We ran VASP (PBE, rigid bands) on H|Si3|Br at −2% strain with 19.5×10¹² electrons per cm² and found that its Stark shift of the gap is -57 meV. We ran our DFT code (LDA, rigid bands) on the H/Ge2Si1/H slab (ε = +1%, electron sheet density ns = 6×10¹² cm⁻²) and found that its Stark shift of the gap is 14 meV and its capacitance-equivalent thickness is 2.18 nm.